Calculated properties

When Mg3RhGa2 (Immm) (+1% uniaxial strain along [100]) is calculated with r2SCAN, the cell parameter a is 3.300 angstrom, the cell length b is 4.357 angstrom, the cell parameter along the c axis is 14.90 angstrom, the density is 4.886 g/cm3, the avg. NN distance rNN is 2.646 angstrom and the shortest bond length from Rh to its first coordination sphere is 2.525 angstrom.

We ran rev-vdW-DF2 on KLiCu2Br4 (I222) (+0.5% uniaxial strain along [010]) and found that its calculated VBM–CBM gap is 2.01 eV.

We ran HSE06 on Ni2CuAl3 (Cmmm) and found that its lowest optical-branch frequency at the BZ center (negative for an imaginary mode) is 77.90 1/cm.

We ran r2SCAN on CuAuSn (I4/mmm) (+1.5% biaxial strain in the (001) plane) (remark: without LO-TO splitting) and found that its highest phonon wavenumber at q = 0 (without LO–TO splitting) is 174 1/cm.

When NbCr2C2 (R-3m) is calculated with mBEEF, the volume per atom is 10.3 Å^3/atom.

We ran HSE06 on MgAs2O6 (P-31m) and found that its calculated VBM–CBM gap is 5.46 eV.

We ran SevenNet-0 (machine-learned potential) on Ni2AgAu (P2/m) and found that its volume per atom is 14.6 Å^3/atom.

We ran PBEsol on Pd3In (Pm-3m) (+2% uniaxial strain along [001]) (remark: without LO-TO splitting) and found that its highest phonon wavenumber at q = 0 (without LO–TO splitting) is 205 1/cm.

When MgSi2O5 (Cmcm) is calculated with r2SCAN, the electron effective mass m* is 0.45 m0.

We ran HSE06 on LaCoAl5 (P4/mmm) and found that its bulk modulus B0 is 90 GPa.

We ran HSE06 on ordered ZnS0.5Te0.5 (P3m1) (+2% uniaxial strain along [11-20]) and found that its volume per atom is 24.6 Å^3/atom.

We ran PET-OMat-S (machine-learned potential) on Mn3Ru (Pm-3m) and found that its lowest optical-branch frequency at the BZ center (negative for an imaginary mode) is 153.9 1/cm.

When CdSnGePAs (P1) is calculated with LDA, the volume per atom is 22.9 Å^3/atom.

When Li2YAlSe2S2 (C2) is calculated with r2SCAN, the lowest optical-branch frequency at the BZ center (negative for an imaginary mode) is 78.56 1/cm.

When ordered Mg0.5Cd0.5O (R-3m) (+0.8% biaxial strain in the (0001) plane) is calculated with PET-OMAD-S (machine-learned potential), the total energy per atom referenced to zero strain is 1.174 meV atom⁻¹ and the ⟨σ∥⟩ (tension positive) is 2.056 GPa.

We ran PBEsol on Co5Ga (Cmmm) and found that its density is 9.344 g/cm3, its avg. NN distance rNN is 2.425 angstrom, its cell parameter a is 3.522 angstrom, its cell length b is 10.51 angstrom, its cell parameter along the c axis is 3.499 angstrom and its avg. 1NN shell distance (Co site) is 2.564 angstrom.

When Hf3Zr2S6Se4 (P3m1) (at 0.5 GPa) is calculated with PET-OMat-S+D3(BJ) (machine-learned potential), the volume per atom is 22.4 Å^3/atom.

When Cu2InAlS4 (I-42m) (-4.5% uniaxial strain along [001]) is calculated with PBEsol, the lowest optical-branch frequency at the BZ center (negative for an imaginary mode) is 65.71 1/cm.

We ran LDA on KLi2LaP2 (P-3m1) and found that its lowest optical-branch frequency at the BZ center (negative for an imaginary mode) is 90.53 1/cm.

When ZnAlSiN3 (P21) is calculated with HSEsol, the bulk modulus B0 is 220 GPa.

When Y2O2Se (P-3m1) (-3% uniaxial strain along [11-20]) is calculated with r2SCAN, the volume per atom is 17.1 Å^3/atom.

When Pb3Be2S5 (R-3m) is calculated with HSE06, the density of states N(E) averaged over approximately EF ± 0.2 eV is 0.047 states/eV per atom.

When Mg3AlB8 (P6/mmm) is calculated with r2SCAN, the cell parameter a is 3.047 angstrom, the cell parameter along the c axis is 13.73 angstrom, the density is 2.803 g/cm3 and the avg. NN distance rNN is 1.986 angstrom.

When Mg3ZnSe4 (P4/mmm) is calculated with r2SCAN, the calculated VBM–CBM gap is 0.80 eV.